Calculated properties

At the rVV10 level, Al2SnI6 (R3) shows a bulk modulus of 13 GPa.
At the PBEsol level, NaLi3Be2S4 (Cm) shows a bulk modulus of 45 GPa.
According to PET-OMat-S (machine-learned potential), HfNb3C4 (Pm-3m) has a bulk modulus of 271 GPa.
According to PBEsol, K₂PtSe₂ (Cmc2₁, No. 36) has a bulk modulus of 31 GPa.
According to PET-OMAD-S (machine-learned potential), Mg₂AuAlTe₄ (I4̄2m, No. 121) has a bulk modulus of 43 GPa.
At the PBEsol level, ScGe2TaO6 (Amm2) shows a bulk modulus of 110 GPa.
At the PBEsol level, Ga₂Al₄P₃As₃ (P3m1, No. 156) shows a bulk modulus of 78 GPa.
According to LDA, Ca₂CdI₆ (C2/m, No. 12) has a bulk modulus of 17 GPa.
According to PET-OMat-S (machine-learned potential), Al4PAs3 (P3m1) has a bulk modulus of 68 GPa.
According to HSE06, Ca₂CuAuO₄ (P4/mmm, No. 123) has a bulk modulus of 113 GPa.
At the PET-MAD-S 1.6 (machine-learned potential) level, CaPbSO6 (P312) shows a bulk modulus of 111 GPa.
At the MACE-MPA-0 (machine-learned potential) level, Pb2CdSnSe4 (P2/m) shows a bulk modulus of 46 GPa.